Calculated properties

Compound	Symmetry	Case	Theory	Remark	Surface energy [J/m²]
BNTi2(1 0 0)	Cmcm	7.8-Å-thick slab	N12	doubtful: it includes the strain energy of another functional's geometry	3.14
ordered ZnSn0.5Si0.5N2(1 1 0)	Pmn2_1	8.4-Å-thick slab	DFT-PBEsol	-	1.63
Cd2F5K(1 0 0)	Immm	5.2-Å-thick slab	r2SCAN+D3(BJ)-ATM	-	0.75
AlCoTi2(11-20)	R3m	5.7-Å-thick slab	EAM (force field)	-	1.45
AgPt2(10-11)	P-3m1	13.6-Å-thick slab	rMS-RPBEl	doubtful: it includes the strain energy of another functional's geometry	1.57
Al2Ni(1 0 0)	Immm	7.8-Å-thick slab	DFT-HSE06	doubtful: it includes the strain energy of another functional's geometry	1.53
Al3Cu2Sr4(0 1 0)	C2/m	4.0-Å-thick slab	optPBE-vdW	doubtful: it includes the strain energy of another functional's geometry	0.71
Sr3Ga4	Immm	(100) surface, 8.6 Å film	DFT-r2SCAN	-	0.82
B2 HfRu(1 1 0)	-	13.6-Å-thick slab	DFT-r2SCAN	-	2.58
Cl3Rb(1 0 0)	P-1	22.0-Å-thick slab	DFT-HSE06	doubtful: the cell may not be fully relaxed	0.06
NiSnO3 (nickel stannate)	R-3	(0001) slab, 9.2-Å-thick slab	WC	-	1.60
SeSiY2(11-20)	R-3m	10.1-Å-thick slab	r2SCAN+rVV10	-	1.53
PbHfO3	R-3	(11-20) surface, 11.3 Å film	PET-OMat-S (machine-learned potential)	-	0.70
Li3As (lithium arsenide)	P6_3/mmc	(0001) slab, 11.7-Å-thick slab	DFT-r2SCAN	-	0.48
Se2TeZn3(0 1 0)	Cc	18.4-Å-thick slab	PET-OMAD-S (machine-learned potential)	-	0.33
Cu6Zn(10-11)	R-3	4.2-Å-thick slab	DFT-HSE06	doubtful: it includes the strain energy of another functional's geometry	1.57